First-principles data

[Ir(NH3)4(H2O)2]³⁺ complex in water, octahedral coordination, spin singlet by ωB97M-V/SMD//B3LYP-D4 with no outer waters -> intrinsic atomic orbital charge on Ir 1.20 e, mean intrinsic atomic orbital charge per ammonia ligand 0.34 e, mean intrinsic atomic orbital charge per water ligand 0.22 e, intrinsic atomic orbital charge on the most positive H 0.449 e
[Ir(NH3)6]³⁺ complex in water, octahedral coordination, spin singlet by ωB97M-V/SMD//B3LYP-D4 with no outer waters -> intrinsic atomic orbital charge on Ir 1.13 e, mean intrinsic atomic orbital charge per ammonia ligand 0.31 e, intrinsic atomic orbital charge on the most positive H 0.349 e
water-solvated [Ir(NH3)6]⁴⁺ cation, doublet state, octahedral geometry by ωB97M-V/SMD//B3LYP-D4 with no outer waters -> intrinsic atomic orbital charge on Ir 1.62 e, mean intrinsic atomic orbital charge per ammonia ligand 0.40 e, intrinsic atomic orbital charge on the most positive H 0.380 e, spin population on Ir 1.01
[Ir(NH3)3(H2O)3]³⁺ complex in water, octahedral coordination, spin singlet by ωB97M-V/SMD//B3LYP-D4 with no outer waters -> intrinsic atomic orbital charge on Ir 1.24 e, mean intrinsic atomic orbital charge per ammonia ligand 0.37 e, mean intrinsic atomic orbital charge per water ligand 0.22 e, intrinsic atomic orbital charge on the most positive H 0.450 e